Q: What does DFT (r2SCAN) give for S on O's site next to a vacancy of Si in α-quartz SiO2 (P3221) (in its lowest form at each charge) (remark: depends on the cell's size; not checked against measurements)?
A: The pressure coefficient of ε(+2/0) − EV is -27 meV/GPa and the ∂(E_CBM − ε(+2/0))/∂P is 120 meV/GPa.

Task: estimate the DFT (r2SCAN) result for Fe on Al's site in rhombohedral LaAlO3 (R-3c) (in its lowest form at each charge) (remark: rough, as the host's stress is far from linear; the spin is unsure; not checked against measurements).
Answer: pressure coefficient of ε(+1/0) − EV 41 meV/GPa and ∂(E_CBM − ε(+1/0))/∂P -47 meV/GPa

Task: estimate the hybrid DFT (HSE06) result for a complex of a substitutional sodium impurity at the copper site and the hydrogen interstitial in cuprite Cu₂O (ground-state configuration in each charge state) (remark: energies and stresses disagree on it; not checked against measurements).
Answer: pressure coefficient of ε(+1/0) − EV -9 meV/GPa and ∂(E_CBM − ε(+1/0))/∂P 32 meV/GPa

Task: estimate the hybrid DFT (HSE06) result for a complex of a substitutional magnesium impurity at the indium site and an indium-site vacancy in cubic In₂O₃ (ground-state configuration in each charge state) (remark: the pair may not be bound; an unsure charge correction; its two charges lie on unlike sites or axes; not checked against measurements).
Answer: pressure coefficient of ε(-1/-3) − EV 21 meV/GPa and ∂(E_CBM − ε(-1/-3))/∂P 16 meV/GPa